First-principles data

formula	system	method	remark	result
slab model of the orthorhombic Pca21 ZrO2 (001) surface (free-standing, 2 cation layers)	spontaneous polarization along c, positive termination takes up 1 OH⁻ and negative termination 1 H⁺, both per 27 Å²	r²SCAN+rVV10	not checked against measurements; it may have no barrier to the lower form; rough, as the bare film leaves this phase; only metastable	energy change from the bare film (per pair of charges put on the faces, taking up H2O, negative if favorable) -0.893 eV
slab model of the orthorhombic Pca21 Hf0.5Zr0.5O2 (111) surface (free-standing, 3 cation layers)	P ∥ c, alternating Hf/Zr planes, 4 H2O(ads)/45 Å² on each face	one-shot HSE06 on r²SCAN+rVV10 orbitals and geometries	the same calculation in r2SCAN+rVV10 missed its lab check; includes the effect of the field from its faces' net charge	energy change from the bare film (per H2O taken up, negative if favorable) -0.984 eV
slab model of the orthorhombic Pca21 HfO2 (011) surface (free-standing, 8 cation layers)	polar axis along c, under +3% biaxial strain, 1 OH⁻ adsorbed on the positive surface and 1 H⁺ on the negative surface per 39 Å² cell	one-shot HSE06 on r²SCAN+rVV10 orbitals and geometries	not checked against measurements; rough, as the bare film leaves this phase	energy change from the bare film (per pair of charges put on the faces, taking up H2O, negative if favorable) -0.818 eV